| Compound | Symmetry | Case | Functional | ⟨δ⟩ relative to CaSnO3 or SnO2 [mm/s] |
|---|---|---|---|---|
| orthorhombic Ca2InSn3 | Cmmm, No. 65 | Mössbauer hyperfine parameters of 119Sn | r2SCAN | 2.37 |
| Sn5Sb | P6/mmm | 119Sn Mössbauer spectrum | r2SCAN | 2.63 |
| InSn4 | Immm | 119Sn Mössbauer spectrum | r2SCAN | 2.94 |
| tetragonal Sn5PSe4 | I4/mmm, No. 139 | Mössbauer hyperfine parameters of 119Sn | r2SCAN+rVV10 | 3.40 |
| hexagonal MgNi6Sn6 | P6/mmm, No. 191 | Mössbauer hyperfine parameters of 119Sn | r2SCAN | 1.75 |
| orthorhombic Y3Sn7 | Cmmm, No. 65 | Mössbauer hyperfine parameters of 119Sn | r2SCAN | 2.31 |
| SrRhIrSn2 | P4/nmm | 119Sn Mössbauer spectrum | r2SCAN | 1.66 |
| monoclinic Cu3Sn4 | C2/m, No. 12 | Mössbauer hyperfine parameters of 119Sn | r2SCAN | 2.35 |